First-principles data

crystal & case & theory & d(Ga–Sn) at the TS (bond formed) [Å] & d(Cl–H) at the TS (bond formed) [Å] & TS bond length of the Sn–H bond that is cleaved [Å] & TS bond length of the Ga–Cl bond that is cleaved [Å] & lower bound on the magnitude of the imaginary frequency at the transition state [1/cm] \\
\hline
H-covered Ge(001)-2×1 & reaction GaCl3(g) + H* → GaCl2* + HCl(g) (exchange with a surface group; the two bonds swap partners) at a surface Sn atom next to Ge, surface supercell of 2.56 nm² & r2SCAN+rVV10 & 2.61 & 1.69 & 2.32 & 2.37 & 759 \\